O at the (10-12)[1-210] symmetric tilt grain boundary in hcp Ru, substituting for Ru 2.6 Å from the boundary plane, one solute atom per 0.69 nm² by r2SCAN (remark: this method missed its lab check) => segregation energy relative to an interstitial site in bulk Ru (negative = favorable segregation) -0.45 eV